Formula & System & Functional & Remark & Lowest-formation-energy charge state with the Fermi level at the valence band edge of amorphous Si$_{3}$N$_{4}$ [e] & Equilibrium charge state at E$_{F}$ = E$_{C}$ in a-Si$_{3}$N$_{4}$ [e] \\
\hline
oxygen interstitial close to the SiO$_{2}$/Si$_{3}$N$_{4}$ interface & 5.5 Å inside a-SiO$_{2}$ from interface 1, Si coordination number 2 (q = 0) and 2 (q = -2) & HISS & one site in one model; shallow levels aren't counted; the defect moves or rebonds away from this site; its depth differs with its charge & 0.00 & -2 \\